Simulation summary

β-ZrF4(100) slab with one ZrF4 unit added, ligand transfer F* + Al(CH3)3 → CH3* + AlF(CH3)2, which hands CH3 to the added Zr atom (originally bonded to 6 F), cell area 1.54 nm²; HSE06-D3(BJ)//r²SCAN+rVV10 (remark: r2SCAN+rVV10 missed its lab check on barriers; a lower path may exist; the product has a lower form); overall activation energy with desorption included, taken as the largest climb from any state to a later one: 2.42 eV